Computed values

DFT (r2SCAN) run on BO3Y [Pnma, #62] finished: electrons per atom (filled shells, Y 4d) = 1.1, band centre from the valence band top (filled shells, Y 4d) = -3.17 eV, electrons per atom (filled shells, B 2p) = 1.0, band centre from the valence band top (filled shells, B 2p) = -4.39 eV, electrons per atom (filled shells, O 2p) = 4.9, band centre from the valence band top (filled shells, O 2p) = -2.67 eV
r2SCAN+U run on BaMgNiF7 [P21/c] finished: electrons per atom (filled shells, Ba 5p) = 6.0, band centre from the valence band top (filled shells, Ba 5p) = -8.95 eV, electrons per atom (filled shells, Ni 3d) = 7.9, band centre from the valence band top (filled shells, Ni 3d) = -3.11 eV, electrons per atom (filled shells, F 2p) = 5.7, band centre from the valence band top (filled shells, F 2p) = -2.30 eV
DFT (r2SCAN) run on AgAlBa2Zn6 [C2/m, #12] finished: electrons per atom (filled shells, Al 3p) = 3.7, band centre from the Fermi level (filled shells, Al 3p) = -2.60 eV
DFT (r2SCAN) run on CrRh4Al3 [Pmmm] finished: electrons per atom (filled shells, Cr 3d) = 4.8, band centre from the Fermi level (filled shells, Cr 3d) = -2.17 eV, electrons per atom (filled shells, Rh 4d) = 8.5, band centre from the Fermi level (filled shells, Rh 4d) = -3.24 eV, electrons per atom (filled shells, Al 3p) = 2.1, band centre from the Fermi level (filled shells, Al 3p) = -4.42 eV
DFT (r2SCAN) run on K3CmO3 [Imma] finished: electrons per atom (filled shells, K 3p) = 5.9, band centre from the valence band top (filled shells, K 3p) = -14.04 eV, electrons per atom (filled shells, Cm 6d) = 1.4, band centre from the valence band top (filled shells, Cm 6d) = -2.39 eV, electrons per atom (filled shells, Cm 5f) = 7.1, band centre from the valence band top (filled shells, Cm 5f) = -1.12 eV
DFT (r2SCAN) run on Ti2WZn [P4/mmm, #123] finished: electrons per atom (filled shells, Ti 3d) = 3.0, band centre from the Fermi level (filled shells, Ti 3d) = -1.48 eV, electrons per atom (filled shells, W 5d) = 5.2, band centre from the Fermi level (filled shells, W 5d) = -1.79 eV, electrons per atom (filled shells, Zn 3d) = 9.9, band centre from the Fermi level (filled shells, Zn 3d) = -7.07 eV
DFT (r2SCAN) run on Sc5Ir6Sn [Immm] finished: electrons per atom (filled shells, Sc 3d) = 1.9, band centre from the Fermi level (filled shells, Sc 3d) = -3.22 eV, electrons per atom (filled shells, Ir 5d) = 8.1, band centre from the Fermi level (filled shells, Ir 5d) = -3.27 eV, electrons per atom (filled shells, Sn 5s) = 1.3, band centre from the Fermi level (filled shells, Sn 5s) = -9.21 eV
r2SCAN+rVV10 run on C14H10Cl2N2O [P-1] finished: electrons per atom (filled shells, C 2p) = 2.7, band centre from the valence band top (filled shells, C 2p) = -4.73 eV, electrons per atom (filled shells, H 1s) = 0.6, band centre from the valence band top (filled shells, H 1s) = -5.89 eV, electrons per atom (filled shells, O 2p) = 4.7, band centre from the valence band top (filled shells, O 2p) = -2.99 eV